With DD-RSH-CAM, we obtain for a silicon-on-oxygen substitution (SiO) in hafnium dioxide [Pca2_1, no. 29] (on the 4a site with 3 Hf + 1 O neighbours at a mean 2.21 Å) a dNN(Si–O) at q = +6 of 1.75 angstrom, a Si dopant offset from the lattice site at q = +6 of 1.75 angstrom, a dNN(Si–O) at q = +2 of 1.71 angstrom, a Si dopant offset from the lattice site at q = +2 of 1.12 angstrom, a dNN(Si–O) at q = 0 of 1.79 angstrom and a Si dopant offset from the lattice site at q = 0 of 0.88 angstrom.